DFT results

Crystal; Case; Theory; Remark; Reaction energy (each species adsorbed separately) [eV]
reaction SiH₄* + F* → SiH₃* + HF* on Ir(211) precovered with 12.8 F per nm²; slab cell with a surface area of 1.09 nm²; r2SCAN+rVV10//rev-vdW-DF2; "not checked against measurements; the layer rearranges into a higher form than its reference, and a lower one may exist; a pose with a barely broken bond is lower; an adsorbed state may be short-lived; it may split as it lands; the products may have a lower form, or attract"; -1.67